Calculated properties

When the magnesium hafnium vanadium oxide Mg$_{2}$HfV$_{2}$O$_{6}$ [#62] is calculated with r2SCAN+U, the G is 95 GPa and the E is 237 GPa. When Li$_{3}$Be$_{2}$PO$_{4}$F$_{4}$ [#82] is calculated with DFT-r2SCAN, the G is 31 GPa and the E is 79 GPa. We ran DFT-PBEsol on P$_{3}$N$_{5}$ [#14] and found that its G is 77 GPa and its E is 173 GPa. When the titanium manganese arsenide TiMnAs [#189] is calculated with DFT-r2SCAN, the G is 81 GPa and the E is 199 GPa. We ran DFT-r2SCAN on Sn$_{3}$Rh$_{3}$Fe$_{2}$Ti$_{2}$Zr [#156] and found that its G is 60 GPa and its E is 158 GPa. When Nb$_{8}$NiSi$_{2}$Te$_{8}$ [#23] is calculated with r2SCAN+rVV10, the G is 27 GPa and the E is 66 GPa. We ran r2SCAN+rVV10 on the barium hafnium selenide BaHfSe$_{3}$ [#62] and found that its G is 30 GPa and its E is 75 GPa. When FeCo$_{2}$SbO$_{6}$ [#146] is calculated with r2SCAN+U, the G is 69 GPa and the E is 184 GPa. We ran r2SCAN+rVV10 on NaPb2BiTeSe3 [#47] and found that its G is 28 GPa and its E is 72 GPa. We ran DFT-r2SCAN on TaMoMn4 [P63mc] and found that its G is 107 GPa and its E is 245 GPa. When intermetallic CoPdZn$_{2}$ [#225] is calculated with DFT-PBEsol, the G is 66 GPa and the E is 175 GPa. When the potassium lithium magnesium telluride KLiMgTe$_{2}$ [#119] is calculated with r2SCAN+rVV10, the G is 9 GPa and the E is 24 GPa. When Ni$_{5}$SbS$_{2}$ [#139] is calculated with DFT-r2SCAN, the G is 23 GPa and the E is 59 GPa. When the manganese nickel arsenide MnNiAs [#189] is calculated with DFT-r2SCAN, the G is 51 GPa and the E is 134 GPa. When intermetallic Mn$_{2}$TaAl [#225] is calculated with DFT-PBEsol, the G is 117 GPa and the E is 298 GPa. When the iron sulfide FeS$_{2}$ [#122] is calculated with r2SCAN+rVV10, the G is 11 GPa and the E is 28 GPa. Experiment gives FeS2 (pyrite, Pa-3) a shear modulus of 125.7 GPa (single crystal, 298 K) and a Young's modulus of 286.8 GPa (298 K, average value). When Ti$_{2}$K$_{4}$NH$_{2}$OF$_{15}$ [#1] is calculated with DFT-r2SCAN, the G is 8 GPa and the E is 21 GPa. When the scandium cobalt hydride ScCo$_{2}$H [#12] is calculated with DFT-r2SCAN, the G is 51 GPa and the E is 136 GPa. When Ti13Ga3B20 [P-6m2] is calculated with DFT-r2SCAN, the G is 193.1 GPa and the E is 444 GPa. When the hafnium vanadium nitride Hf$_{2}$VN$_{4}$ [#227] is calculated with DFT-r2SCAN, the G is 121 GPa and the E is 312 GPa. We ran DFT-r2SCAN on the tungsten molybdenum nitride W$_{2}$MoN$_{6}$ [#155] and found that its G is 233 GPa and its E is 577 GPa. When the manganese iron rhodium oxide MnFe$_{3}$Rh$_{4}$O$_{12}$ [#187] is calculated with r2SCAN+U, the G is 81 GPa and the E is 217 GPa. We ran DFT-r2SCAN on the thorium iron arsenide ThFe$_{2}$As$_{2}$ [#139] and found that its G is 53 GPa and its E is 138 GPa. When intermetallic NiPd [#166] is calculated with DFT-r2SCAN, the G is 80 GPa and the E is 210 GPa. When the titanium technetium oxide TiTcO$_{4}$ [#65] is calculated with DFT-r2SCAN, the G is 102 GPa and the E is 269 GPa. We ran r2SCAN+U on the iron tungsten oxide Fe$_{2}$WO$_{6}$ [#160] and found that its G is 36 GPa and its E is 96 GPa. When epsilon-FeO$_{2}$H is calculated with r2SCAN+U, the G is 91 GPa and the E is 226 GPa. We ran DFT-r2SCAN on the molybdenum chromium boride MoCrB$_{4}$ [#160] and found that its G is 243 GPa and its E is 575 GPa. When HgGaAsTe [P3m1] is calculated with DFT-r2SCAN, the G is 23 GPa and the E is 60 GPa. When intermetallic FeZn [#123] is calculated with DFT-r2SCAN, the G is 55 GPa and the E is 147 GPa. When Li5SbTe [I41md] is calculated with r2SCAN+rVV10, the G is 24 GPa and the E is 57 GPa. When the magnesium nickel titanium nitride MgNiTi$_{4}$N$_{6}$ [#11] is calculated with DFT-r2SCAN, the G is 93 GPa and the E is 246 GPa.